Q: What does r2SCAN give for BeO3Zn2 in P21/c?
A: The density is 5.10 g/cm^3, the formation energy ΔEcp relative to the most competing phases is 59 meV/atom and the cohesive energy (E_coh) is 4.57 eV/atom.

Task: estimate the r2SCAN result for Ba5P3Zr2 in I4/mmm.
Answer: density 4.11 g/cm^3, formation energy ΔEcp relative to the most competing phases 120 meV/atom, cohesive energy (E_coh) 4.04 eV/atom and total DOS at the Fermi energy 0.43 per eV per atom

Task: estimate the r2SCAN+rVV10 result for O7RuTa2 in Cm.
Answer: density 7.15 g/cm^3, formation energy ΔEcp relative to the most competing phases 134 meV/atom, cohesive energy (E_coh) 6.76 eV/atom and total DOS at the Fermi energy 0.11 per eV per atom

Task: estimate the r2SCAN result for Au2Ba2Ge15 in I-4.
Answer: density 6.04 g/cm^3, cohesive energy (E_coh) 3.79 eV/atom and total DOS at the Fermi energy 0.30 per eV per atom

Task: estimate the r2SCAN+rVV10 result for YCu5O4 in P2/c.
Answer: density 5.69 g/cm^3, formation energy ΔEcp relative to the most competing phases 88 meV/atom and cohesive energy (E_coh) 4.93 eV/atom

Q: What does r2SCAN give for Fe5Pt in P-3m1?
A: The density is 10.45 g/cm^3, the formation energy ΔEcp relative to the most competing phases is -2 meV/atom, the cohesive energy (E_coh) is 4.99 eV/atom and the total DOS at the Fermi energy is 0.32 per eV per atom.

Task: estimate the r2SCAN+rVV10 result for Ca2Si in Fm-3m.
Answer: density 1.98 g/cm^3, formation energy ΔEcp relative to the most competing phases 10 meV/atom and cohesive energy (E_coh) 3.63 eV/atom
Experiment gives Ca2Si (Pnma) a density of 2.12 g/cm³ (X-ray).

Task: estimate the r2SCAN result for chromium(II) telluride in P42/mmc.
Answer: density 4.93 g/cm^3, formation energy ΔEcp relative to the most competing phases 206 meV/atom and cohesive energy (E_coh) 3.08 eV/atom

Q: What does r2SCAN give for neodymium sesquioxide in I4/mmm?
A: The density is 6.89 g/cm^3.
As measured, Nd2O3 (hexagonal, P-3m1) has a density of 7.28 g/cm³ (theoretical density).

Q: What does r2SCAN give for Nb2Fe3Si in P63/mmc?
A: The density is 7.89 g/cm^3, the formation energy ΔEcp relative to the most competing phases is -13 meV/atom, the cohesive energy (E_coh) is 5.60 eV/atom and the total DOS at the Fermi energy is 0.94 per eV per atom.

Task: estimate the r2SCAN+rVV10 result for Mg2CoSe3 in Pmm2.
Answer: density 4.66 g/cm^3, formation energy ΔEcp relative to the most competing phases 37 meV/atom, cohesive energy (E_coh) 3.83 eV/atom and total DOS at the Fermi energy 0.05 per eV per atom

Task: estimate the r2SCAN+U+rVV10 result for CuO4VZn in I212121.
Answer: density 4.72 g/cm^3 and formation energy ΔEcp relative to the most competing phases 27 meV/atom

Task: estimate the r2SCAN result for Cu2GeO5Pd in Pmma.
Answer: density 5.55 g/cm^3, formation energy ΔEcp relative to the most competing phases 91 meV/atom and cohesive energy (E_coh) 4.33 eV/atom

Task: estimate the r2SCAN result for Y2MgO4 in P4/mmm.
Answer: density 4.63 g/cm^3, formation energy ΔEcp relative to the most competing phases 326 meV/atom and cohesive energy (E_coh) 6.33 eV/atom

Task: estimate the r2SCAN result for Nb5Fe3 in P4/mmm.
Answer: density 8.41 g/cm^3, formation energy ΔEcp relative to the most competing phases 95 meV/atom, cohesive energy (E_coh) 5.70 eV/atom and total DOS at the Fermi energy 0.86 per eV per atom

Task: estimate the r2SCAN+U result for NiO3SrZn in Pmmn.
Answer: density 5.94 g/cm^3 and formation energy ΔEcp relative to the most competing phases 60 meV/atom